DFT results

At the DFT-r2SCAN level, the (100) surface of MgHf3N4 [Cmmm] shows a surface energy of 1.52 J/m2. Experiment gives MgSe (phase not stated) a formation enthalpy of -65.2 kcal/mol (298 K). At the HSE06+D3 level, B4 magnesium selenide shows a formation energy of -1.41 eV/atom. At the r²SCANh level, Cu3KTe2 [C2/m, #12] shows a magnetic moment of 0.00 μB/atom. At the DFT-r2SCAN level, Ni3CoFe [Cm, #8] shows a density of 8.92 g/cm³, an energy above competing phases of 55 meV/atom, a cohesive energy of 4.72 eV/atom and a states at Fermi level of 0.63 per eV per atom.